DFT results

An In atom (bonded to 4 O; to 5 O without the defect; 3.06 Å from the defect) at an O vacancy holding two H (charge +2; as one H on metal and a hydroxyl; the missing O was bonded to 1 In, 1 Ga and 2 Zn; nearest metals Ga at 1.9 Å, Zn at 2.0 Å, Zn at 2.2 Å, In at 3.1 Å and Ga at 3.5 Å) in amorphous multicomponent oxide with In, Ga and Zn cations in a mole ratio of 1:3:6 was studied in r2SCAN meta-GGA (remark: not checked against measurements; a learned potential made the glass; without the cell's charged background, about 0.2 eV higher per unit of positive charge; with the core hole its sign may differ), where its In 1s XPS binding energy shift (initial-state approximation) referenced to the mean of all In sites in the defect-free film equals 0.85 eV and its In 1s binding energy shift in the initial-state approximation, relative to the same atom without the defect equals 0.56 eV.
aqueous-phase H2O2 oxidation of the Si-H bond in SiHF2-H (3 further explicit waters, etchant at 1 mol/L, multistep oxidation) was studied in B3LYP-D4/C-PCM (remark: this method missed its lab check), where its increase in Gibbs energy at 25 °C across the pair of points setting the barrier in ωB97M-V equals 70.8 kJ/mol.
The reaction N-H* + MoCl5 → N-MoCl4* + HCl at a full inhibitor layer of HCOOH (bound by HCOOH + NH2* → CHO2* + NH3; 4.3 per nm²) on a-Si3N4 with 4.3 NH2/nm² and 4.3 NH/nm² (1.16 nm² cell, gas at 10 Pa) was studied in transition-state theory on HSE06-D3(BJ)//r2SCAN+rVV10 (remark: not checked against measurements; its edge-sharing tetrahedra may be unusually reactive; one patch of a glass that a learned potential made; the slab has a lower form; with estimated vibrations), where its lg(r_net / s⁻¹) per site, competing pathways excluded, T = 250 °C equals -0.1, its lg(r_net / s⁻¹) per site, competing pathways excluded, T = 400 °C equals -0.3 and its lg(r_net / s⁻¹) per site, competing pathways excluded, T = 550 °C equals -0.3.
Within PBE0-D3(BJ)//ωB97X-D3(BJ), the gas-phase DEA reaction MgF(OH) + e⁻ → Mg(OH) + F⁻ (remark: not checked against measurements) is found to have a thermodynamic threshold energy at 0 K of 2.56 eV.
An ordered monolayer of the thiol C12H26S (R-SH → RS* + ½ H2, R = dodecyl) on pristine Ir(111) (5.24 molecules per nm², 1 per cell) was studied in optB88-vdW on rev-vdW-DF2 geometries (remark: not checked against measurements; a thicker slab probably binds a little more strongly), where its reaction energy per molecule relative to the uncoated surface and gas-phase molecules (negative = favorable) equals -2.82 eV.
Within r2SCAN on HSE06 geometries, As on Si's site next to P on Si's site in α-quartz SiO2 (space group P3221) (charge -1, spin 1/2, about C1 symmetry, nucleus: O with 1 Si at 1.58 Å and 1 As at 2.07 Å, 2.07 Å from the atom with the most spin) (remark: this charge is never the stable one) is found to have a spin-up minus spin-down electron count in the atom's Voronoi cell of 0.056 electrons.
a freestanding HfO2 membrane with (110) faces and 5 cation layers, derived from the tetragonal P42/nmc polymorph (indexed on a 3.6 × 3.6 × 5.2 Å cell, bare, held to its symmetry) was studied in r2SCAN+rVV10 (remark: not checked against measurements; keeps its phase only while its symmetry is held; the k-mesh can miss a band edge), where its E_vac − E_CBM(bulk) averaged over both faces equals 3.11 eV.
Within HSE06 hybrid DFT, an O vacancy near the interface of Hf0.5Zr0.5O2/SiO2 on the Si(001) substrate (4.7 Å into the amorphous Hf0.5Zr0.5O2 from interface 3, the second interface of SiO2 with Hf0.5Zr0.5O2, at a site bonded to 2 Hf + 1 Zr) (remark: one site in one model; this method missed its lab check) is found to have an isotropic part of the 91Zr hyperfine tensor at the atom with the largest spin, charge state +1 of -479.3 MHz.
An O atom (neighbours Ga at 1.82 Å (which has 4 O), In at 2.11 Å (6 O), In at 2.21 Å (4 O); 2.77 Å from the defect) at interstitial H (charge -1; as H on metal; nearest metals In at 1.7 Å, Zn at 2.8 Å, In at 3.1 Å, Ga at 3.2 Å and Ga at 3.2 Å) in amorphous multicomponent oxide with In, Ga and Zn cations in a mole ratio of 3:2:1 was studied in r2SCAN ΔSCF (remark: not checked against measurements; a learned potential made the glass; usually not the lowest form at this charge; without the cell's charged background, about 0.2 eV higher per unit of positive charge), where its oxygen 1s core-level binding energy minus its mean value in the film without defects equals -0.55 eV.
Within HSE06 hybrid DFT, a substitutional carbon impurity at the selenium site (C_{Se}) in 2H-tungsten(IV) selenide (with the pure elements as reservoirs) (remark: not checked against measurements) is found to have a defect formation enthalpy with the Fermi energy at midgap of 3.26 eV, a favored charge state for the Fermi level at the gap center of 0.00 e, an E_form at the VBM (q = 0) of 3.26 eV and an E_form at the VBM (q = -1) of 4.06 eV.
Within RPBE on r2SCAN geometries, interstitially incorporated Hf in amorphous Ru50Ta50 (relaxed from the largest voids, mean over sites) (remark: the same calculation in r2SCAN missed its lab check; a learned potential made the glass; some hops end in hardly any well; single hops understate the barrier to diffusion) is found to have an energy barrier of the most facile single hop of 1.72 eV.
Within scalar-relativistic ωB97M-V, a two-atom system of uncharged Ba and Ta in free space (lowest electronic state found, relative to the separate atoms) (remark: not checked against measurements; lacks spin-orbit coupling, which matters here) is found to have an energy relative to the separated atoms at R = 1.2 Å of 135.2 eV, an energy relative to the separated atoms at R = 1.3 Å of 90.50 eV, an energy relative to the separated atoms at R = 1.4 Å of 60.15 eV, an energy relative to the separated atoms at R = 1.5 Å of 39.95 eV, an energy relative to the separated atoms at R = 1.6 Å of 26.32 eV and an energy relative to the separated atoms at R = 1.8 Å of 11.02 eV.
Within r2SCAN meta-GGA, substitutional arsenic (As_{Cu}) in copper (space group Fm-3m) is found to have an Ω_rel (supercell size: 216 sites) of 5.1 Å3, a shortest defect–Cu distance of 2.57 Å and a net atomic charge of the As defect atom from Bader analysis of -0.38 e.
A substitutional carbon impurity at the sulfur site (C_{S}) in zinc blende cadmium monosulfide (space group F-43m) was studied in HSE06 hybrid DFT (remark: a further charge may be stable; a charge may not be stable), where its minimum stable charge state equals -2 e.
Within CCSD(T)//ωB97X-D3(BJ), gaseous GeH2(thf) (name: dihydrido(tetrahydrofuran)germanium) (remark: not checked against measurements) is found to have a vertical ionization energy of 7.95 eV, an adiabatic ionization energy (AIE) of 7.09 eV, an adiabatic electron affinity (anion is a weakly bound complex of fragments) of 0.61 eV and a vertical photodetachment energy of the anion (loosely associated fragments) of 1.33 eV.
Within rev-vdW-DF2, Al(CH3)Cl adsorbed on Al-terminated γ-TiAl(110) (remark: this method missed its lab check) is found to have an E_form using solid Al and CH4, HCl and H2 gases as references of -1.74 eV.
Within ωB97X-D3(BJ), gaseous HfCl4(SMe2)⁺ (doublet, cation of: tetrachloro(dimethyl sulfide)hafnium) is found to have a Hf partial atomic charge (Hirshfeld) of 0.67 e, an algebraically smallest Hirshfeld charge of an individual chlorine atom of -0.14 e, a most positive chlorine Hirshfeld atomic charge of -0.10 e, a Hirshfeld charge on the dimethyl sulfide ligand of 0.82 e, a Hirshfeld atomic spin population of hafnium of 0.01 and a least positive Hirshfeld spin population of any chlorine atom of 0.00.
Within LAK on r2SCAN geometries, an O atom (bonded to 3 Ga and 1 Zn; to 2 Ga and 1 Zn without the defect; 3.24 Å from the defect) at interstitial H (charge -1; as a hydroxyl; nearest metals Ga at 2.4 Å, Zn at 2.6 Å, Ga at 2.6 Å, Ga at 2.6 Å and In at 2.9 Å) in amorphous multicomponent oxide with In, Ga and Zn cations in a mole ratio of 2:1:1 (remark: such values missed their lab check; a learned potential made the glass; the structure isn't a minimum in HSE06; metals trap two of the electrons, and in HSE06 such forms are almost never as stable as charge +1; includes a lasting rearrangement of the glass) is found to have a ¹⁷O quadrupolar coupling constant C_Q of 4.49 MHz.
Within CCSD(T)//ωB97X-D3(BJ), gaseous MoF5(NH2) (name: amidopentafluoromolybdenum) (remark: not checked against measurements) is found to have a vertical ionization energy of 11.78 eV, an adiabatic ionization energy (AIE) of 10.40 eV, a VEA of 2.81 eV and an electron affinity (adiabatic) of 3.60 eV.
Within ωB97M(2)//PBE0-D3(BJ), the gas-phase reaction Al(dmap)I2 → Al(CH3)I2 + CH3N(CH3)CH2CHO (dmap: 1-dimethylamino-2-propoxide) (remark: the same calculation in ωB97M-V missed its lab check on main-group barriers; the saddle lies below the separated products) is found to have an Eyring activation enthalpy at 298 K (single step) of 289.5 kJ/mol.
the gas-phase dissociative ionization e⁻ + HfCpBr2 → HfBr2⁺ + Cp + 2 e⁻ was studied in B2GP-PLYP-D3(BJ)//ωB97X-D3(BJ) (remark: not checked against measurements), where its thermodynamic threshold energy at 0 K equals 12.16 eV.
Randomly placed W atoms on Ta sites in tantalum heminitride (space group P-3m1) (12.1 per 100 lattice sites, or 18% of the Ta sites) was studied in DFT (PBEsol) (remark: a cell changed shape, which a film might not allow), where its d_min(W–W) equals 2.73 Å, its minimum W–N nearest-neighbor distance equals 2.12 Å, its minimum W–Ta nearest-neighbor distance equals 2.72 Å, its d_min(N–N) equals 2.77 Å, its minimum N–Ta nearest-neighbor distance equals 2.11 Å and its d_min(Ta–Ta) equals 2.82 Å.
A Zn atom (with a share of the trapped electrons; neighbours O at 2.01, 2.02 and 2.03 Å; nearest metal Zn at 2.56 Å; 1.86 Å from the defect) at an O vacancy holding one H (charge -1; as H on metal; the missing O was bonded to 1 In and 2 Zn; nearest metals In at 1.7 Å, Zn at 1.8 Å, Zn at 1.9 Å, Zn at 2.5 Å and Zn at 3.2 Å) in low-density amorphous InGaZnO4 (5.24 g/cm³) was studied in LAK ΔSCF on r2SCAN geometries (remark: not checked against measurements; a learned potential made the glass; metals trap two of the electrons, and in HSE06 such forms are almost never as stable as charge +1; without the cell's charged background, about 0.2 eV higher per unit of positive charge), where its zinc 2p core-level binding energy minus its mean value in the film without defects equals 0.12 eV.
Within rev-vdW-DF2, the reaction Ru(Cp)* + H* → Ru* + CpH* on Ru/Si-terminated CsCl-type RuSi(110) (remark: the saddle is only one stage's, and another may be higher; DFT didn't follow the whole path) is found to have a Ru-C bond length in the transition state (breaking bond) of 2.51 Å, a C···H distance in the TS geometry (bond making) of 1.11 Å, an abs(ν_imag) at the TS, rigid slab of 91 cm⁻¹, a net Bader charge of the adsorbate at the transition state of -0.55 e and a ZPE(TS) − ZPE(reactant state) of 0.06 eV.